Crystal & Space group & Functional & Result \\
\hline
MgZnGe$_2$O$_6$ & C2/c & DFT-r2SCAN & phonon cutoff frequency 890 cm-1; ω$_{LO}$,max at Γ 879 cm-1; centroid of the phonon DOS 399 cm-1; Θ$_D$ from the first moment of the phonon DOS 765 K; width of the widest forbidden frequency range between phonon bands 112 cm-1; zero-point vibrational energy (ZPVE) 74.2 meV per atom \\
Sc$_2$O$_2$Se & P6$_3$/mmc & DFT-r2SCAN & electron Fröhlich coupling constant 1.30; conduction-band polaron binding energy 83 meV; electron-polaron mass m$_{pol}$ 1.0 mₑ; hole Fröhlich coupling constant 1.31; binding energy of the hole polaron 84 meV; polaron-renormalised hole mass 1.1 mₑ \\